Simulation summary

pristine Ru(0001) compared to a-SiO2 with a surface OH density of 4.1 per nm², initial uptake of (benzene)(1,3-cyclohexadiene)ruthenium after the inhibitor acetylacetone (enol) (100 Pa; a full layer wherever it stays), at 10 Pa precursor by transition-state theory on r2SCAN+rVV10 (no better than guessing on published processes) (remark: this method missed its lab check on sticking probabilities; first steps on ideal surfaces, not a film's selectivity; one patch of a glass that a learned potential made; the limits are for a further step that takes 1 s or no time; the slab has a lower form; this approach missed its lab check on selectivity; uptake on Ru(0001) may be too high; uptake on SiO2 may be too low) → lower limit of log10 of the uptake rate on Ru(0001) over that on SiO2 (150 °C) -6.2, lower limit of log10 of the uptake rate on Ru(0001) over that on SiO2 (250 °C) -5.0, lower limit of log10 of the uptake rate on Ru(0001) over that on SiO2 (350 °C) -4.1, upper limit of log10 of the uptake rate on Ru(0001) over that on SiO2 (150 °C) -3.6, upper limit of log10 of the uptake rate on Ru(0001) over that on SiO2 (250 °C) -0.2, upper limit of log10 of the uptake rate on Ru(0001) over that on SiO2 (350 °C) 2.1